Sn2S2TeSe, 2D slab | PBEsol (remark: doubtful: the cell and its end members may not have kept one structure) | mixing energy relative to isostructural SnSSe and SnSTe sheets 4.177 meV/atom
Sn3S3Te2Se, 2D slab | SevenNet-l3i5 (machine-learned potential) (remark: doubtful: the cell and its end members may not have kept one structure) | mixing energy relative to isostructural SnSSe and SnSTe sheets 3.618 meV/atom